DFT results

| formula | space group | theory | highest polar longitudinal optical phonon frequency [cm⁻¹] |
|---|---|---|---|
| orthorhombic cesium potassium titanium fluoride Cs2KTiF6 | Immm | r2SCAN+U and HSE06 | 561 |
| Sr2Fe2O5 | Ima2 | r2SCAN+U and HSE06 | 715 |
| cubic magnesium mercury telluride Mg3HgTe4 | P-43m | r2SCAN and r2SCAN+rVV10 | 285 |
| orthorhombic GeVO4 | Cmmm | PBEsol+U | 793 |
| tetragonal indium sulfide In2S3 | I41md | r2SCAN and r2SCAN+rVV10 | 365 |
| FeVO4-II | - | r2SCAN+U and HSE06 | 1014 |
| monoclinic CaLaMgNbO6 | Cm | r2SCAN | 775 |
| Al2SeO6 | Pnnm | r2SCAN | 879 |
| rhombohedral sodium bismuth fluoride NaBiF6 | R-3 | r2SCAN | 598 |
| monoclinic K2Na2Gd4Nb2O13 | C2/c | r2SCAN and HSE06 | 849 |
| double perovskite Ba2HoRuO6 | - | r2SCAN and HSE06 | 718 |
| FeInTeO6 | P42nm | r2SCAN+U and HSE06 | 765 |
| tetragonal Sm2O2Te | I4/mmm | r2SCAN | 546 |
| hexagonal Cs2S2O6 | P63mc | r2SCAN | 1270 |
| pre-perovskite PbTiO3 | I4/m | r2SCAN | 819 |
| monoclinic tantalum sulfide TaS3 | P21/m | r2SCAN and r2SCAN+rVV10 | 393 |